r²SCAN gives L12 TaCo3 [Pm-3m] an ε″ (interband, 3 eV) of 32 and an ε″ (interband, 5 eV) of 8.5. r²SCAN gives MgRh4Ga3 [Pmmm] an ε″ (interband, 3 eV) of 13 and an ε″ (interband, 5 eV) of 4.8. r²SCAN predicts that NbV2Ga2 [P4/mbm] has an ε″ (interband, 3 eV) of 17 and an ε″ (interband, 5 eV) of 9.3. r²SCAN gives Cu5ZnAl2 [I41/amd] an ε″ (interband, 0.5 eV) of 12, an ε″ (interband, 0.75 eV) of 3.7, an ε″ (interband, 1 eV) of 1.8, an ε″ (interband, 1.25 eV) of 1.1, an ε″ (interband, 1.5 eV) of 0.83 and an ε″ (interband, 2 eV) of 1.6. r2SCAN+rVV10 gives Sr4Ni3Bi8 [P-4m2] an ε″ (interband, 0.5 eV) of 56, an ε″ (interband, 0.75 eV) of 27, an ε″ (interband, 1 eV) of 15, an ε″ (interband, 1.25 eV) of 12, an ε″ (interband, 1.5 eV) of 9.3 and an ε″ (interband, 2 eV) of 6.3. r²SCAN gives MnSn [P6/mmm] an ε″ (interband, 3 eV) of 12 and an ε″ (interband, 5 eV) of 9.3. r²SCAN gives YIrCuSi2 [I-4m2] an ε″ (interband, 0.5 eV) of 54, an ε″ (interband, 0.75 eV) of 50, an ε″ (interband, 1 eV) of 42, an ε″ (interband, 1.25 eV) of 27, an ε″ (interband, 1.5 eV) of 16 and an ε″ (interband, 2 eV) of 11. r²SCAN predicts that YRuSn3 [I4mm] has an ε″ (interband, 0.5 eV) of 19, an ε″ (interband, 0.75 eV) of 31, an ε″ (interband, 1 eV) of 25, an ε″ (interband, 1.25 eV) of 26, an ε″ (interband, 1.5 eV) of 32 and an ε″ (interband, 2 eV) of 23.